2H-CuYO2 in P63/mmc, point defect Zn_Cu, 1 in 8 by DFT (PBEsol) => total spin moment ms of the cell 0.938 μ_B, max. atomic spin moment ms 0.154 μ_B
tetragonal Ru-Pt-Pd compound RuPt4Pd in P4/mmm, (110) surface plane, 5.8 Å film by r2SCAN+D3(BJ) => surface energy per unit area 2.7 J/m^2
tetragonal Fe-Co-Pd-Ni compound Fe4CoPdNi2 in I4mm by DFT (r2SCAN) => frequency of the lowest Γ-point optical mode (negative values denote imaginary frequencies) 108.9 1/cm
tetragonal CeTiGe (cerium titanium germanide) in I4/mmm, (001) surface plane, 7.9 Å film by DFT (PBEsol) => ⟨dNN⟩ 2.788 Å, geometric slab thickness excluding atomic radii 5.446 Å, minimum interatomic distance 2.704 Å
rhombohedral NbTi3C2N2 in R3m, (11-20) surface plane, 6.1 Å film by DFT (PBEsol) => E_vac − EF 3.7 eV
Ge4SSe3, sheet by DFT (PBEsol) => cell parameter a 3.897 Å, lattice parameter b 8.124 Å, vertical height h between the lowest and highest atoms 2.654 Å
triclinic Sc-Hf-Zr-Co compound Sc4Hf3Zr3Co4 in P-1 by DFT (PBEsol) => volume per atom 19 Å^3/atom
triclinic W-Al compound WAl4 in P1, point defect Pb_W (11-fold site), 1 in 6 by SevenNet-0 (machine-learned potential) => substitutional energy 2.4 eV
MgZrRh in Pnma by PET-MAD-S 1.6 (machine-learned potential) => ΔEf -0.6 eV per atom
trigonal In4NP3 in P3m1 by DFT (r2SCAN) => volume per atom 23 Å^3/atom
PtSbTe in P213 by DFT (r2SCAN) => electronic DOS in a window of about ±0.4 eV centered on the Fermi energy 0.440 states/eV per atom
orthorhombic Fr2CdSe2 (francium cadmium selenide) in Ibam, point defect Hg_Cd, 1 in 6 by r2SCAN+D4 (remark: doubtful: it includes the strain energy of another functional's geometry) => substitutional energy 0.9 eV
orthorhombic Hf2TiVO8 (hafnium titanium vanadium oxide) in Pmmm, neutral point defect v_O (next to 2 Hf and 1 V), 36-atom cell by DFT (PBEsol) => electronic DOS in a window of about ±0.4 eV centered on the Fermi energy 0.366 states/eV per atom, spin polarization near the Fermi level 71.96 %, total spin moment ms of the cell 4.953 μ_B, max. atomic spin moment ms 1.357 μ_B
monoclinic In5GaP6 (indium gallium phosphide) in C2, neutral point defect V_P (site 1 of 3), 36-atom cell by DD-RSH-CAM => total spin moment ms of the cell 1 μ_B, max. atomic spin moment ms 0.062 μ_B
cubic Mg-Zr-Co compound MgZrCo2 in Fm-3m, (110) surface plane, 4.3 Å film by DFT (PBEsol) => surface energy per unit area 1.8 J/m^2
tetragonal W-Co-Ni compound WCo2Ni in I4/mmm, (100) surface plane, 5.4 Å film by DFT (PBEsol) => computed energy gap 0.0 eV